{"compound": "Al3Nb", "space_group": "I4/mmm", "system": "Nb vacancy, D022 structure", "method": "DFT-r2SCAN", "remark": "this method missed its lab check on diffusion in compounds", "effective energy of formation of the defect at 300 °C, stoichiometric crystal [eV]": 1.87}
{"compound": "Al₃Zr", "space_group": "Pm3̄m, no. 221", "system": "Zr self-interstitial (Zrᵢ)", "method": "DFT-PBEsol", "remark": "not checked against measurements", "effective energy of formation of the defect at 300 °C, stoichiometric crystal [eV]": 3.54}